| Crystal | Space group | Case | Functional | Remark | Result |
|---|---|---|---|---|---|
| GeSiO3 | P2/c | - | PBEsol | - | electron effective mass 0.97 m₀ |
| Mg5HgO6 | C2/m | - | PBEsol | - | electron effective mass 0.29 m₀ |
| LaGdO3 | P2/c | - | HSE06 | - | calculated band gap 5.3 eV |
| Sn2Hg2Se3Te | R3m | - | PBEsol | - | electronic density of states near the Fermi level (within about 0.2 eV) 0.203 states/eV per atom |
| 36H-silicon carbide | - | uniaxially strained by +1.5% along [0001] | PET-OMAD-S (machine-learned potential) | - | strain energy per atom 3.650 meV atom⁻¹; σ_uniaxial (tensile > 0) 7.436 GPa |
| Ta4Co5P5 | I-4 | at 4 GPa | HSE06 | doubtful | harmonic mean of the directional hole effective masses 1.483 m₀ |
| Pb2SnHgTe4 | Cmmm | - | r²SCAN | - | E_form -0.3 eV atom⁻¹ |
| NbSn4S6Se4 | P3m1 | - | r²SCAN+D3(BJ) | - | cell volume per atom 23 A^3/atom |